First-principles data

With DFT-r2SCAN, we obtain for K2AlF5 (P4/mmm) a ρ of 2.59 g/cm3 and a cohesion energy of 4.73 eV per atom. In experiments on K2AlF5 (K2AlF5-2, orthorhombic Pbcn), the density is 2.959 g/cm³ (single crystal, 293 K, X-ray density, single-crystal X-ray diffraction).
Calculations on cubic Cd₂CrO₄ (Fd3̄m) with DFT-PBE yield a ρ of 5.89 g/cm3, a formation energy with respect to competing phases of 95 meV per atom and a cohesion energy of 3.91 eV per atom.
Calculations on trigonal La₃Ni₂TaO₉ (P3̄m1) with r2SCAN+U yield a ρ of 7.62 g/cm3 and a formation energy with respect to competing phases of 87 meV per atom.
Calculations on cubic Cs₂CuAlF₆ (Fm3̄m) with DFT-r2SCAN yield a ρ of 5.07 g/cm3 and a cohesion energy of 4.38 eV per atom.